DFT results

| compound | space group | case | theory | remark | result |
|---|---|---|---|---|---|
| γ-GaSe | R3m | -2% uniaxial strain along [1-100] | LDA | - | lowest optical-branch frequency at the BZ center (negative for an imaginary mode) 56.13 cm^-1 |
| Pb2CsF5 | I4/mmm | - | PET-MAD-S 1.6+D3(BJ) (machine-learned potential) | - | lowest optical-branch frequency at the BZ center (negative for an imaginary mode) 50.80 cm^-1 |
| PbO | Pnma | at p = 2 GPa | r2SCAN+rVV10 | - | lowest optical-branch frequency at the BZ center (negative for an imaginary mode) 19.49 cm^-1 |
| Zr2Se | P-3m1 | on the lattice of Zr2S | HSE12s | - | lowest optical-branch frequency at the BZ center (negative for an imaginary mode) 157.4 cm^-1 |
| NiWTi2 | Fm-3m | uniaxial strain ∥ [001]: +1.5%, transverse dimensions constant | HSE06 | - | lowest optical-branch frequency at the BZ center (negative for an imaginary mode) 187.9 cm^-1 |
| Bi2Au2Ba | P21/m | using the BaAu2Sb2 cell parameters | PET-OMat-S (machine-learned potential) | - | lowest optical-branch frequency at the BZ center (negative for an imaginary mode) 29.41 cm^-1 |
| SnFBr | C2/m | at p = 4 GPa | LDA | - | lowest optical-branch frequency at the BZ center (negative for an imaginary mode) 37.03 cm^-1 |
| GaPd2Mn | Fm-3m | - | MACE-MPA-0 (machine-learned potential) | - | lowest optical-branch frequency at the BZ center (negative for an imaginary mode) 123.7 cm^-1 |
| In2Ga3AsSb4 | R3m | - | PBEsol | - | lowest optical-branch frequency at the BZ center (negative for an imaginary mode) 28.04 cm^-1; average κ_L at room temperature 10.67 W/mK; lattice contribution to the thermal conductivity normal to the c axis at room temperature 11.82 W/mK; isotopically pure lattice thermal conductivity κ_pure at room temperature, averaged over x, y and z 10.76 W/mK |
| SnSc2Mg | P4/mmm | - | PET-OMat-S (machine-learned potential) | - | lowest optical-branch frequency at the BZ center (negative for an imaginary mode) 136.5 cm^-1 |
| Al2S2ClBr | Cm | ε_biax = -1.2% in the (010) plane | HSE06+D3 | - | lowest optical-branch frequency at the BZ center (negative for an imaginary mode) 52.51 cm^-1 |
| Al2CuNi3 | P3m1 | - | PBEsol | - | lowest optical-branch frequency at the BZ center (negative for an imaginary mode) 65.17 cm^-1 |
| AlTaZrC | P-6m2 | - | PBEsol | - | lowest optical-branch frequency at the BZ center (negative for an imaginary mode) 65.55 cm^-1; ab-plane electron-phonon resistivity at room temperature 30.90 uOhm cm; ρ_ph(300 K) along c 46.35 uOhm cm; electron-phonon coupling constant λ 0.412; electron mean free path at room temperature 6.179 nm |
| RbNaO | R-3m | - | PBEsol | doubtful: it relaxed to a cell whose proportions differ from the given one's by over 8% | lowest optical-branch frequency at the BZ center (negative for an imaginary mode) 54.56 cm^-1; average κ_L at room temperature 2.335 W/mK; lattice contribution to the thermal conductivity normal to the c axis at room temperature 3.420 W/mK; isotopically pure lattice thermal conductivity κ_pure at room temperature, averaged over x, y and z 2.338 W/mK; orientationally averaged electronic relative permittivity ε_r,∞ 4.987; zero-frequency electronic refractive index (directional average) 2.233 |
| Ag2Al | P21/m | - | HISS | - | lowest optical-branch frequency at the BZ center (negative for an imaginary mode) 58.12 cm^-1 |
| Pb3Sn3S2Se4 | C2 | ε_biax = +1% in the (010) plane | PET-OMat-S (machine-learned potential) | - | lowest optical-branch frequency at the BZ center (negative for an imaginary mode) -41.48 cm^-1 |